First-principles data

r2SCAN predicts that a (0001)-oriented surface of Zr10N11 (space group P-3m1) has a surface energy of 0.36 J/m2.
r2SCAN predicts that a (120)-oriented surface of Zr3As (space group P4_2/n) has a surface energy of 1.76 J/m2.
r2SCAN gives the (20-21) surface of ZrGa2Al (space group P-3m1) a surface energy of 0.76 J/m2.
r2SCAN gives the (110) surface of SrNiIn4 (space group Cmcm) (no spin) a surface energy of 0.82 J/m2.
r2SCAN predicts that the (112) surface of Ta2NbW4Re2 (space group I4/mmm) has a surface energy of 3.56 J/m2.
r2SCAN+rVV10 predicts that a (03-32)-oriented surface of TlInTeO6 (space group P321) has a surface energy of 1.41 J/m2.
r2SCAN+U gives a (100)-oriented surface of Cu3Mn2Ta2O12 (space group Pn-3) (remark: may be polar) a surface energy of 1.40 J/m2.
r2SCAN gives a (21-30)-oriented surface of Zr3Re2Si3C (space group P6_3/mcm) a surface energy of 1.90 J/m2.